Computed values

| formula | space group | system | theory | remark | substitution energy E_sub [eV] |
|---|---|---|---|---|---|
| Y2FeIr4P3 | P-4m2 | chromium at the iron position, 1 of 4 replaced | r2SCAN+rVV10 | doubtful: it includes the strain energy of another functional's geometry | 0.59 |